Formula & Space group & Functional & Remark & Minimum optical phonon frequency ω$_{min}$ at the Γ point (imaginary modes negative) [1/cm] \\
\hline
Nb$_2$TiTaC$_4$ & P3m1, #156 & DFT-PBEsol & - & 89.97 \\
Ag$_2$HgSnS$_2$Te$_2$ & Aem2, #39 & PET-OMat-S (machine-learned potential) & - & 15.63 \\
Pb4S2SeTe & P3m1 & DFT-r2SCAN & - & 21.45 \\
MoCu$_3$Te$_4$ & P-43m, #215 & MACE-MPA-0 (machine-learned potential) & - & 56.02 \\
MnFe$_3$Co$_3$Pt & P4mm, #99 & PET-OMat-S (machine-learned potential) & not the ground state & 98.25 \\
C6H5N3OS & P21 & PET-MAD-S 1.6+D3(BJ) (machine-learned potential) & - & 41.07 \\
orthorhombic Ta3WCN2 & Imm2, #44 & PET-OMAD-S (machine-learned potential) & - & 80.99 \\
Pt$_3$AuBi$_8$ & R-3, #148 & PET-MAD-S 1.6 (machine-learned potential) & - & 37.44 \\